Simulation summary

tetragonal InLiO (space group P4₂22) / DFT (PBE) / length of lattice vector a: 6.460 angstrom / lattice constant c: 4.974 angstrom / D_calc: 4.408 g/cm3 / average nearest-neighbor distance: 1.979 angstrom / shortest In–X distance (X in the first shell): 2.299 angstrom / distance from In to its farthest first-shell neighbor: 2.299 angstrom
Zr3CN (space group R-3), +1.6% uniaxial strain along [0001] / DFT-LDA / density of states N(E) averaged over approximately E_F ± 0.2 eV: 0.728 states/eV per atom
tetragonal Pt₅TlPb (space group P4/mmm) / vdW-DF-cx / density of states N(E) averaged over approximately E_F ± 0.2 eV: 0.434 states/eV per atom
PbVCO (space group P3m1) / MACE-MPA-0 (machine-learned potential) / volume per atom: 18.3 A^3/atom
orthorhombic YSc₄InN₆ (space group Amm2), +1.2% biaxial strain in the (001) plane / DFT (PBEsol) / volume per atom: 14.1 A^3/atom
monoclinic ordered Zr₀.₅Ti₀.₅I₄ (space group C2), -1.5% biaxial strain in the (100) plane, other dimensions held / r²SCAN+D3(BJ) / average nearest-neighbor distance: 2.712 angstrom / shortest I–X distance (X in the first shell): 2.573 angstrom / distance from I to its farthest first-shell neighbor: 3.018 angstrom
BAl2N3 (space group P63mc) / DFT (PBEsol) / D_calc: 3.288 g/cm3 / average nearest-neighbor distance: 1.719 angstrom / length of lattice vector a: 2.947 angstrom / lattice constant c: 14.34 angstrom / avg. NN distance at the B site (4 neighbors): 1.713 angstrom
hexagonal HfZr₅N₆ (space group P6̄m2) / rSCAN / density of states N(E) averaged over approximately E_F ± 0.4 eV: 0.260 states/eV per atom
rhombohedral ordered Hf₀.₆Zr₀.₄N (space group R3̄m) / PET-MAD-S 1.6 (machine-learned potential) / lowest Γ-point phonon frequency excluding acoustic modes (imaginary reported as negative): 81.09 cm⁻¹
trigonal Ta₃VSe₈ (space group P3m1) / DFT (PBE) / density of states N(E) averaged over approximately E_F ± 0.4 eV: 0.596 states/eV per atom / spin polarization around the Fermi energy: -6.62 % / largest atomic spin magnetic moment: 1.174 μ_B
orthorhombic perovskite barium metaplumbate / HSE06@PBE (remark: doubtful: the step to a band edge, which was taken from another method's bands, may not hold here) / computed lowest direct bandgap: 0.497 eV
orthorhombic scandium tantalate (ScTaO₄) (space group Cmmm) / DFT (PBEsol) / incompressibility: 203 GPa
monoclinic Mn₂Fe₃ (space group C2/m) / DFT (PBE) / volume per atom: 11.2 A^3/atom
HfZrO4 (space group P-4m2), +3% biaxial strain in the (001) plane / HSE06@PBE / computed lowest direct bandgap: 5.760 eV
2H-aluminum phosphide / GW (G₀W₀@LDA) / computed bandgap energy: 2.77 eV [lab value: AlP (phase not stated): band gap 2.5 eV (rounded value)]
rhombohedral Fe₃PtNi₄ (space group R3̄m), +1.5% biaxial strain in the (0001) plane / DFT (PBEsol) / length of lattice vector a: 5.120 angstrom / lattice constant c: 12.32 angstrom / D_calc: 10.64 g/cm3 / average nearest-neighbor distance: 2.530 angstrom / shortest Fe–X distance (X in the first shell): 2.530 angstrom / distance from Fe to its farthest first-shell neighbor: 2.560 angstrom